First-principles data

Br-terminated Si(111) (one Br per surface Si atom), etch step (*Si)3SiBr + MeOH(g) → (*Si)3Si(OCH3) + HBr(g) (MeOH replacing Br), 1.15 nm² supercell / RPBE//r2SCAN+rVV10 (remark: not checked against measurements) / adsorption energy of the pre-reaction complex (negative if exothermic): 0.09 eV / ΔE (separated reactants → separated products): 0.17 eV / relative energy of the adsorbed product state (separated reactants = 0): 0.21 eV / desorption energy E_des of the volatile product: -0.04 eV
Si₀.₅Ge₀.₅(100)(2×1) with one F per dimer atom, etch step (*Ge)(*Si)SiF2 + F2(g) → (*Si)SiF3 + *GeF (F2 breaking the Si-Ge back bond; once the site has reacted with 1 F2), one Si at the site starts with bonds of 1.59 and 1.59 Å to F, 2.34 Å to another Si and 2.38 Å to Ge, simulation cell of 1.22 nm² / HSE06-D3(BJ)//r2SCAN+rVV10 (remark: not checked against measurements; one random arrangement of the alloy) / adsorption energy of the unreacted molecule (negative = exothermic): -0.03 eV
α-cristobalite SiO₂(101) terminated by 4.9 non-geminal single silanol groups per nm², reaction O-H* + Mn(MeCp)(CO)3 → O-Mn(CO)3* + MeCpH (first ligand exchange), surface cell area 1.63 nm² / rev-vdW-DF2//r2SCAN+rVV10 (remark: not checked against measurements) / precursor-state adsorption energy before reaction (negative = bound): -0.70 eV / ΔE_rxn from the separated reactants to the separated products: 1.78 eV / energy change from separated reactants to products still adsorbed on the surface: 1.00 eV / energy of desorption of the gaseous product: 0.78 eV
bare monoclinic WO3(001), etch step CH2F2(g) → CH2F (on 1 O) + F (on 1 W) (CH2F2 breaking its C-F bond), 1.08 nm² cell / HSE06-D3(BJ)//r2SCAN+rVV10 (remark: not checked against measurements) / adsorption energy of the unreacted molecule (negative = exothermic): -0.49 eV / ΔE_rxn (separated reactants → product): -0.19 eV
(0001) surface of β-Si₃N₄ covered with NH₂ (6.0 nm⁻²) and NH (6.0 nm⁻²), reaction N-H* + ScCp3 → N-Sc(C5H5)2* + CpH (first ligand exchange), 1.50 nm² surface cell / HSE06-D3(BJ)//r2SCAN+rVV10 (remark: not checked against measurements; a ligand has slipped in that state) / energy of adsorption of the unreacted species (exothermic taken as negative): -1.14 eV
otherwise H-saturated Ge(001)(2×1), reaction GeCl4(g) → GeCl3* + Cl* (dissociative adsorption) at the two atoms of one dimer (bare Ge and bare Ge), surface cell area 2.56 nm² / HSE06-D3(BJ)//r2SCAN+rVV10 with a ωB97M-V cluster correction (remark: not checked against measurements) / precursor-state adsorption energy before reaction (negative = bound): -0.60 eV / reaction energy ΔE, separated reactants → product: -2.68 eV
hydroxylated bixbyite In2O3(111), with 3.4 bridging OH per nm², reaction O-H* + InI3 → O-InI2* + HI (first ligand exchange), 1.78 nm² cell / r2SCAN+rVV10 (remark: not checked against measurements) / precursor-state adsorption energy before reaction (negative = bound): -2.53 eV / ΔE_rxn from the separated reactants to the separated products: -0.32 eV / reaction energy ΔE, separated reactants → separated products, at the most favorable site found: -0.41 eV
fluorinated α-phase Al₂O₃(0001) with 10.2 F per square nanometre, ligand transfer F* + BBr3 → Br* + BFBr2, which hands Br to a top Al atom (originally bonded to 2 O and 2 F), surface unit cell of 1.37 nm² / rev-vdW-DF2//r2SCAN+rVV10 (remark: not checked against measurements; the starting site has a lower form) / adsorption energy of the unreacted molecule (negative = exothermic): -0.36 eV / ΔE_rxn (separated reactants → separated products): -0.44 eV / reaction energy with products still adsorbed, relative to the separated reactants: -0.74 eV / ΔE_des of the gaseous product: 0.31 eV
hydroxylated β-Ga2O3(010), with 5.8 terminal OH and 5.8 bridging OH per nm², reaction OH* + H2S → SH* + H2O (surface group's replacement), 1.37 nm² cell / ωB97M-V//r2SCAN+rVV10 (remark: not checked against measurements) / precursor-state adsorption energy before reaction (negative = bound): -0.52 eV / ΔE_rxn from the separated reactants to the separated products: -0.18 eV / energy change from separated reactants to products still adsorbed on the surface: -0.65 eV / energy of desorption of the gaseous product: 0.47 eV
clean InN (101̄0), reaction AlCl3(g) → AlCl2* + Cl* (dissociative adsorption; AlCl2 goes to the N atom and Cl to the In atom) at two top atoms that face each other across a trough (bare In and bare N), surface cell area 1.61 nm² / r2SCAN+rVV10 (remark: not checked against measurements) / precursor-state adsorption energy before reaction (negative = bound): -3.82 eV / reaction energy ΔE, separated reactants → product: -3.99 eV
bare InP(110), reaction Sb(CH3)3(g) → Sb(CH3)2* + CH3* (dissociative adsorption; Sb(CH3)2 goes to the P atom and CH3 to the In atom) at two top atoms that face each other across a trough (bare In and bare P), 1.47 nm² surface cell / RPBE//r2SCAN+rVV10 (remark: not checked against measurements) / energy of adsorption of the unreacted species (exothermic taken as negative): -0.22 eV / product energy relative to the isolated reactants: 0.31 eV
hydroxylated monoclinic HfO₂(1̄11) surface bearing 2.3 terminal OH and 2.3 bridging OH per nm², reaction O-H* + TaF5 → O-TaF4* + HF (first ligand exchange), 1.31 nm² surface cell / r2SCAN+rVV10 (remark: not checked against measurements) / energy of adsorption of the unreacted species (exothermic taken as negative): -3.82 eV / ΔE_rxn (separated reactants → separated products): -1.82 eV / ΔE_rxn (separated reactants → separated products, best site found): -2.23 eV / relative energy of the adsorbed product state before desorption (separated reactants = 0): -2.53 eV / volatile by-product desorption energy: 0.71 eV
bare GeO₂ rutile (110), etch step *Ge + *OH + HCl(g) → *Ge-Cl + H2O(g) (HCl turning OH into H2O; once the site has reacted with 1 HCl), 1.07 nm² supercell / rev-vdW-DF2//r2SCAN+rVV10 (remark: not checked against measurements; sensitive to the slab's thickness) / adsorption energy of the pre-reaction complex (negative if exothermic): -0.50 eV / ΔE (separated reactants → separated products): 1.46 eV / reaction energy ΔE at the most favourable site found (isolated reactants to isolated products): 0.57 eV / relative energy of the adsorbed product state (separated reactants = 0): -0.54 eV
θ-TaN(0001) capped by a complete NH layer in place of the next N plane, reaction N-H* + MoO2Cl2 → N-MoO2Cl* + HCl (first ligand exchange), surface cell area 0.89 nm² / RPBE//r2SCAN+rVV10 (remark: not checked against measurements; a structure isn't fully relaxed; its electronic state is in doubt) / precursor-state adsorption energy before reaction (negative = bound): -0.05 eV / energy change from separated reactants to products still adsorbed on the surface: -0.09 eV / energy of desorption of the gaseous product: 0.10 eV
hydroxylated rutile SnO2(110), with 4.7 terminal OH and 4.7 bridging OH per nm², reaction O-H* + TiCl4 → O-TiCl3* + HCl (first ligand exchange), 1.29 nm² cell / r2SCAN+rVV10 (remark: not checked against measurements; sensitive to the slab's thickness) / precursor-state adsorption energy before reaction (negative = bound): -1.03 eV / ΔE_rxn from the separated reactants to the separated products: -0.51 eV / energy change from separated reactants to products still adsorbed on the surface: -0.52 eV
otherwise clean GaP(001) with the 2×4 mixed-dimer reconstruction, reaction PH3(g) + Cl* → PH2* + HCl(g) (exchange with a surface group; the molecule's H atom bonds to the surface group's Cl atom, and the rest of the molecule stays on the surface) at a surface Ga atom, H* on a neighboring P, 2.36 nm² periodic cell / rev-vdW-DF2//r2SCAN+rVV10 (remark: not checked against measurements) / energy of adsorption of the unreacted species (exothermic taken as negative): -0.63 eV / ΔE_rxn (separated reactants → separated products): 0.66 eV / relative energy of the adsorbed product state before desorption (separated reactants = 0): 0.42 eV / volatile by-product desorption energy: 0.24 eV